First-principles data

With transition-state theory on optB88-vdW//r2SCAN+rVV10, we obtain for the reaction O-H* + Hf(NMe2)4 → O-Hf(NMe2)3* + HNMe2 (Hf(NMe2)4 = tetrakis(dimethylamido)hafnium) at a full inhibitor layer of methanesulfonic acid (bound by MeSO3H + OH* → CH3SO3* + H2O; 4.2 per nm²) on a-HfO2 with a surface OH coverage of 6.7 per nm² (at a gas pressure of 10 Pa, in a 1.19 nm² simulation cell) (remark: not checked against measurements; a surface atom is drawn up, over an unknown barrier; one patch of a glass that a learned potential made; other bonds change too; with estimated vibrations) a log10 of the rate constant of desorption of the gaseous product in s⁻¹ (250 °C) of 12.6.